Computed values

[HSE06 on r2SCAN geometries] amorphous InGaZnO4 (a-InGaZnO4), O atom (bonded to 1 In, 1 Ga and 1 Zn; 2.43 Å from the defect) at interstitial H (charge -1; as H on metal; nearest metals Ga at 1.6 Å, Zn at 1.8 Å, Ga at 2.9 Å, In at 3.0 Å and Ga at 3.2 Å) (remark: such values missed their lab check; a learned potential made the glass; usually not the lowest form at this charge): ¹⁷O quadrupolar coupling constant C_Q = 5.54 MHz